DFT results

Calculations on tetragonal TiNb2Ru5Al2 [No. 123] with MACE-MPA-0 (machine-learned potential) yield a bulk modulus K of 216 GPa.
Calculations on tetragonal LuYRu2Si2 [No. 99] with PET-OMat-S (machine-learned potential) yield a bulk modulus K of 101 GPa.
Calculations on trigonal Ge3C [No. 164] with PBEsol yield a bulk modulus K of 93 GPa.
With PET-OMat-S (machine-learned potential), we obtain for triclinic Ta2VRu3Co3Pt3 [No. 2] a bulk modulus K of 239 GPa.
With AM05, we obtain for tetragonal HfTiN2S [No. 107] a bulk modulus K of 136 GPa.
Calculations on HfScCu [I4mm] with PBEsol yield a bulk modulus K of 96 GPa.
Calculations on ScTiN [P3m1] with PET-OMAD-S (machine-learned potential) yield a bulk modulus K of 128 GPa.
Calculations on La6Cu2SiGeSe14 [P3] with PBEsol yield a bulk modulus K of 57 GPa.